First-principles data

r2SCAN predicts that AlSc3N (Cmmm, orthorhombic) has an ε2^inter(0.5 eV) of 21, an ε2^inter(0.75 eV) of 19, an ε2^inter(1 eV) of 17, an ε2^inter(1.25 eV) of 22, an ε2^inter(1.5 eV) of 19 and an ε2^inter(2 eV) of 17. r2SCAN+U gives FeMgCa2Si4O12 (C2, monoclinic) an electron effective mass along the c axis of 7.7 m₀, an electron effective mass along [010] of 12 m₀ and an effective mass of electrons normal to the (100) plane of 12 m₀. r2SCAN+U predicts that Mo3Fe2O12 (Pbcn, orthorhombic) has a hole effective mass along b of 15 m₀ and a hole effective mass along c of 40 m₀. r2SCAN predicts that Co8Ge (I4/mmm, tetragonal) has a Co 3d electron count per atom (filled states) of 7.8, a Co 3d-band center vs. EF (occupied states) of -2.93 eV, a Ge 4s electron count per atom (filled states) of 1.5, a Ge 4s-band center vs. EF (occupied states) of -10.06 eV, a Ge 4p electron count per atom (filled states) of 3.3 and a Ge 4p-band center vs. EF (occupied states) of -4.95 eV.